{"formula": "Ir(EtCp) adsorbed on Al/Ir-terminated IrAl(110)", "xc": "rev-vdW-DF2", "shortest bond from adsorbate Ir to surface Al [Å]": 2.42, "shortest bond from adsorbate Ir to surface Ir [Å]": 2.72, "longest C-C bond length within the adsorbate [Å]": 1.53, "longest Ir-C bond length within the adsorbate [Å]": 2.28}